Computed values

[LAK] PdTiHf5Sb [Pmm2, no. 25] (remark: doubtful: it includes the strain energy of another functional's geometry): energy relative to the composition-weighted average of Ti6PdSb and Hf6PdSb in their Pm-3 forms = 14.04 meV/atom